Simulation summary

InAlTeO₆ in No. 149 by r2SCAN => density 6.10 g/cm³, energy above competing phases 13 meV/atom, cohesive energy 4.78 eV/atom
antifluorite Li₂S by HSE06 => formation energy -1.5 eV/atom; vs expt.: formation enthalpy -441.4 kJ/mol (298.15 K)
Sr₂RuH₅ in No. 107 by r2SCAN => formation energy -0.6 eV/atom
ScOI in P21/c by r2SCAN => net magnetic moment 0.0 μB/atom
SnTa₂MoS₆ in No. 187 by LDA => calculated band gap 0.0 eV
NiGa₅ in No. 140 by r2SCAN => net magnetic moment 0.0 μB/atom
KNa₂(BF₄)F₂ in No. 119 by r²SCAN+rVV10 => formation energy -3.1 eV/atom
ScMnPd6 in Fm-3m by PBE => formation energy -0.5 eV/atom
Zr₂NbAu in No. 131 by r2SCAN => volume 20 Å³/atom
Pd₅Al₃ in No. 55 by r2SCAN => density 8.91 g/cm³, energy above competing phases 0 meV/atom, cohesive energy 4.76 eV/atom, states at Fermi level 0.35 per eV per atom; vs expt.: density 9.073 g/cm³ (X-ray)
GeAs4S4 in I41/a by r²SCAN+rVV10 => density 3.82 g/cm³, energy above competing phases 61 meV/atom, cohesive energy 3.32 eV/atom
NaAgRh₂O₄ in No. 10 by r2SCAN => bulk modulus 146 GPa